Q: What does r2SCAN ΔSCF on HSE06 geometries give for a Si atom (bonded to 1 H at 1.46 Å and 3 O at 1.60 to 1.63 Å; 4.8 Å into the amorphous SiO2 from the interface) in a stack of SiO2 on (111)-oriented Si (remark: atoms' shifts narrowly missed their lab check; one small model of the interface; the frozen core made Si's shifts 12% too large in test molecules; includes this model's interface dipole)?
A: The core-level shift (CLS) of Si 2p from its mean binding energy at interior sites of the silicon layer is 3.28 eV.

Q: What does PBEsol ΔSCF on r2SCAN geometries give for a substitutional Ir dopant in diamond cubic silicon (charge -1, atom: Si with 3 Si at 2.33 Å and 1 Ir at 2.34 Å, 2.3 Å from the defect) (remark: such values missed their lab check; one k-point can split like atoms by about 0.3 eV; the frozen core may make Si's shifts 10 to 20% too large)?
A: The Si 2p core-level binding energy shift from the defect-free crystal is -0.93 eV.